| compound | case | functional | remark | ⁶⁷Zn NQCC (C_Q) [MHz] |
|---|---|---|---|---|
| amorphous form of InGaZnO4 | Zn atom (bonded to 4 O; 3.38 Å from the defect) at interstitial H (charge -1; as H on metal; nearest metals In at 1.9 Å, Zn at 2.1 Å, Ga at 2.1 Å, Zn at 2.3 Å and In at 3.1 Å) | HSE06 on r²SCAN geometries | such values missed their lab check; a learned potential made the glass; usually not the lowest form at this charge | 14.0 |